Computed values

* Al4La3Pd2 (space group C2/m): DFT-r2SCAN colour CIELAB (L*) 79, colour CIELAB (a*) 1, colour CIELAB (b*) 1, colour CIELAB (C*) 1
* Ca2IrSi2 (space group P4/mbm): DFT-r2SCAN colour CIELAB (L*) 70, colour CIELAB (a*) -5, colour CIELAB (b*) 1, colour CIELAB (C*) 5
* MgScZr6 (space group Amm2): DFT-r2SCAN colour CIELAB (L*) 81, colour CIELAB (a*) -1, colour CIELAB (b*) 0.00, colour CIELAB (C*) 1
* Hf4Ir5Zn (space group P4/mmm): DFT-r2SCAN colour CIELAB (L*) 71, colour CIELAB (a*) 4, colour CIELAB (b*) 0.00, colour CIELAB (C*) 4
* AlIn8Mg2 (space group P4/mmm): DFT-r2SCAN colour CIELAB (L*) 95, colour CIELAB (a*) 0.00, colour CIELAB (b*) 0.00, colour CIELAB (C*) 0.00
* AuRhZn2 (space group I4/mmm): DFT-r2SCAN colour CIELAB (L*) 77, colour CIELAB (a*) 3, colour CIELAB (b*) 8, colour CIELAB (C*) 9
* Ba2Pt2Sb (space group C2/c): r²SCAN+rVV10 colour CIELAB (L*) 72, colour CIELAB (a*) 4, colour CIELAB (b*) 3, colour CIELAB (C*) 5
* LaNi2 (space group C2/m): DFT-r2SCAN colour CIELAB (L*) 79, colour CIELAB (a*) 0.00, colour CIELAB (b*) 0.00, colour CIELAB (C*) 0.00
* Al3Ba2Ga4Zn (space group P-4m2): DFT-r2SCAN colour CIELAB (L*) 80, colour CIELAB (a*) -1, colour CIELAB (b*) -2, colour CIELAB (C*) 3
* Ca2IrZn (space group Amm2): DFT-r2SCAN colour CIELAB (L*) 77, colour CIELAB (a*) -1, colour CIELAB (b*) 4, colour CIELAB (C*) 4
* La2MgNi4Sb3 (space group P-4m2): DFT-r2SCAN colour CIELAB (L*) 74, colour CIELAB (a*) -4, colour CIELAB (b*) 7, colour CIELAB (C*) 8
* Mg8Pt6Sc (space group R-3): DFT-r2SCAN colour CIELAB (L*) 77, colour CIELAB (a*) 1, colour CIELAB (b*) -2, colour CIELAB (C*) 3